We ran r²SCAN on CsCl-type thorium monoarsenide and found that its ε1 at 633 nm is 11 and its imaginary permittivity ε″ at 633 nm is 8.0.
We ran r²SCAN on Cu4GaSn [#63] and found that its ε1 at 633 nm is -16 and its imaginary permittivity ε″ at 633 nm is 16.
When CaRh2Zn2B [#123] is calculated with r²SCAN, the ε1 at 633 nm is -0.29 and the imaginary permittivity ε″ at 633 nm is 14.
We ran r²SCAN on PtAsS [#198] and found that its ε1 at 633 nm is 6.3 and its imaginary permittivity ε″ at 633 nm is 6.6.